Computed values

Compound & Symmetry & System & experimental value & Functional & Remark & Result \\
\hline
tetragonal Hf₄Bi₇Sb & #121 & - & - & hybrid DFT (HSE06) & - & ΔEf -0.17 eV atom⁻¹ \\
hexagonal zinc telluride & #181 & - & ZnTe (F-43m): band gap = 2.3 eV (bulk) & evGW@r2SCAN & - & computed widest DOS gap near the Fermi level EF 1.356 eV; computed energy of the lowest unoccupied state relative to the highest occupied state 1.356 eV \\
rhombohedral RuCoNi₂(112̄0) surface & #166 & 7.6 Å thick layer & - & PET-OMat-S (machine-learned potential) & - & E_surf 2.33 J/m² \\
tetragonal Ti₄Ru₅Ga(110) surface & #123 & 8.6 Å thick layer & - & HSE12s & doubtful: it includes the strain energy of another functional's geometry & E_surf 2.98 J/m² \\